First-principles data

LaFeSnO5 (C2/c)
functional: r²SCAN+U+rVV10
formation energy from the elements: -2.47 eV atom⁻¹

orthorhombic Al₉P (No. 36), no spin
functional: DFT-r2SCAN
formation energy from the elements: -0.05 eV atom⁻¹

LiSr2BiTe (P4/nmm)
functional: vdW-DF3-opt2
total magnetic moment per atom: 0.00 Bohr magnetons per atom

trigonal As₂Sb₄Te₃ (No. 164)
functional: r²SCAN+D4
formation energy from the elements: -0.04 eV atom⁻¹

monoclinic CoCs₄Cu₄F₂₄MgSc (No. 10)
functional: r²SCAN+U
bulk modulus K: 41 GPa

orthorhombic Ag₃GaI₄ (No. 63)
functional: r²SCAN+rVV10
average volume per atom: 32.0 Å³ per atom

hexagonal CNTc₄ (No. 187)
functional: the RPA on the bulk modulus (on r²SCAN's orbitals)
random phase approximation (RPA) bulk modulus B: 351 GPa

IrOs2O6 (P42/mnm), plane: (0 0 1), along: 1 0 0
functional: DFT-PBEsol
ideal shear strength: 33.0 GPa
shear strain γ at the maximum of the stress–strain curve: 35 %